* ordered Ti5Ge1.5Si1.5 (space group P-62m): r2SCAN density 5.17 g/cm³, energy above competing phases 2 meV/atom, cohesive energy 5.30 eV/atom, states at Fermi level 0.51 per eV per atom
* ScTiN2 (space group R-3m): r2SCAN+rVV10 density 4.90 g/cm³, energy above competing phases -2 meV/atom, cohesive energy 6.83 eV/atom, states at Fermi level 0.32 per eV per atom
* CrIr3 (space group Pm-3m): r2SCAN density 18.94 g/cm³, energy above competing phases -38 meV/atom, cohesive energy 6.44 eV/atom, states at Fermi level 0.70 per eV per atom
* FeNb4V3Se20 (space group Pm): r2SCAN+rVV10 density 5.91 g/cm³, energy above competing phases 5 meV/atom, cohesive energy 4.37 eV/atom, states at Fermi level 0.32 per eV per atom